r2SCAN+SOC run on Cu3Au-type PdCu3 (311), 6.6 Å thin film finished: WF = 4.67 eV
WC run on CaIn3Bi2 (C2/c) (remark: doubtful: it includes the strain energy of another functional's geometry) finished: ΔH_f = -0.27 eV atom⁻¹
PBEsol run on NaMg2AlSe4 (100) (I-42m, no. 121), 6.3 Å thin film finished: ionization potential = 5.45 eV
PET-OMAD-S (machine-learned potential) run on Ca2MgZn4Al3 (P-4m2, no. 115), neutral Zn-on-Al antisite (Zn_{Al}) (5-fold site), 30-atom cell, μ_i = μ_i(pure element) finished: formation energy = 0.03 eV
WC run on PdPtSb2 (P-3m1) finished: DOS near E_F (about ±0.4 eV) = 0.515 states/eV per atom
HSE06 run on PtPd3Au2 (101) (P4/mmm, no. 123), 13.6 Å thin film (remark: doubtful: it includes the strain energy of another functional's geometry) finished: surface energy σ = 1.42 J/m²
EAM (force field) run on TaAuAg (P4/nmm) finished: atomic volume = 17.5 A^3/atom
HSE06 run on Sc3RhPt3 (R-3) finished: DOS near E_F (about ±0.4 eV) = 0.378 states/eV per atom
r2SCAN run on In4Al3P7 (R3m), neutral P vacancy (site 5 of 7), 42-atom cell finished: average outward displacement of the defect's nearest neighbors = -0.304 Å, maximum host-atom displacement Δr_max = 0.482 Å
HSE06 run on ZnSe (11-20) (R3m, no. 160), 8.0 Å thin film finished: computed E_g (direct) = 3.061 eV [experimental value: bulk ZnSe (F-43m): band gap 2.7 eV (bulk)]
v2-sregTM run on Nb2CN (P-6m2), (11-20) surface, 7.5 Å film finished: WF = 4.08 eV
r2SCAN run on Ti3Ir2NiInAl2 (Amm2), (010) surface, 6.2 Å film finished: WF = 4.35 eV
HSE06 run on Ca2AlBiO6 (P21/c), (010) surface, 5.6 Å film finished: computed E_g (direct) = 2.639 eV
r2SCAN+D4 run on Cu2ZnIn2Se5 (Cm, no. 8) (remark: doubtful: it includes the strain energy of another functional's geometry) finished: ΔH_f = -0.59 eV atom⁻¹
vdW-DF run on ordered Ge0.8Si0.2 (100) (C2/m, no. 12), H-passivated thin film, t = 17.2 Å (remark: doubtful: it includes the strain energy of another functional's geometry) finished: γ (relative to bulk and molecular H2) = 0.457 J/m²
r2SCAN run on ScPtNiGa (11-20) (P-6m2, no. 187), 8.3 Å thin film finished: WF = 4.33 eV